* SiH2I2 adsorbed on Si-terminated t-WSi2(112): rev-vdW-DF2 longest I-Si bond length within the adsorbate 2.47 Å, Si-H bond length within the adsorbate 1.49 Å